Calculated properties

Sn at the coincidence interface of Mo(110) with TiN(001), one solute atom per 0.84 nm², matched at 12:10 surface cells, rotated by 26.2°, TiN strained by -1.9% and -4.1%; RPBE (remark: not checked against measurements; an idealized interface, with no sites tried inside the TiN); minimum segregation energy over all sites, relative to a substitutional site in bulk Mo (negative if bound): -0.61 eV
Cl solute atom at the [1-10]-axis Σ3 symmetric tilt CSL boundary on the (111) plane of bcc Mo, solute on the most highly compressed Mo site, 0.69 nm² of boundary per solute atom; r²SCAN (remark: this method missed its lab check); impurity segregation energy with respect to the substitutional position in bulk Mo (negative = attractive): -1.93 eV
Al at the Mo(110)/Si-terminated 3C-SiC(111) coincidence interface, one solute atom per 0.84 nm², with SiC strained 2.3% and 0.2% to fit a 6:5 surface-cell match at 19.5° rotation; RPBE (remark: not checked against measurements; an idealized interface, with no sites tried inside the SiC); minimum segregation energy over all sites, relative to a substitutional site in bulk Mo (negative if bound): 0.10 eV
niobium at the coincidence-lattice interface between Mo(110) and the N-terminated (000-1) face of wurtzite-structure AlN, one solute atom per 0.84 nm², with AlN strained 1.4% and -0.6% to fit a 6:5 surface-cell match at 19.5° rotation; GGA-PBEsol (remark: not checked against measurements; an idealized interface, with no sites tried inside the AlN); minimum segregation energy over all sites, relative to a substitutional site in bulk Mo (negative if bound): -0.42 eV
Ta at the coincidence interface of Mo(110) with Ru(0001), one solute atom per 1.05 nm², matched at 15:16 surface cells, rotated by 24.7°, Ru strained by 3% and 0.9%; RPBE (remark: not checked against measurements; an idealized interface, with no sites tried inside the Ru); minimum segregation energy over all sites, relative to a substitutional site in bulk Mo (negative if bound): -0.10 eV
F solute at the CSL-matched Mo(110)‖Ti(0001) interface, 1 solute per 1.05 nm², 15:14 surface unit cell match, twist angle 0.4°, Ti strain 1.4% and -0.6%; RPBE (remark: not checked against measurements; an idealized interface, with no sites tried inside the Ti; the partner has distorted; a lower, rearranged form isn't counted); minimum segregation energy over all sites, relative to a substitutional site in bulk Mo (negative if bound): -4.47 eV
Ta at the coincidence interface of Mo(110) with β-Si3N4(0001), one solute atom per 1.05 nm², matched at 15:2 surface cells, rotated by 19.5°, Si3N4 strained by 3.6% and 1.5%; r²SCAN (remark: not checked against measurements; an idealized interface, with no sites tried inside the Si3N4); minimum segregation energy over all sites, relative to a substitutional site in bulk Mo (negative if bound): -0.42 eV
Cu segregant at the Ta-terminated Mo(110)/WC-type TaN(0001) coincidence interface, one solute atom per 1.05 nm², with TaN strained 1.4% and -0.7% to fit a 15:14 surface-cell match at 0.4° rotation; r²SCAN (remark: not checked against measurements; an idealized interface, with no sites tried inside the TaN); minimum segregation energy over all sites, relative to a substitutional site in bulk Mo (negative if bound): -0.38 eV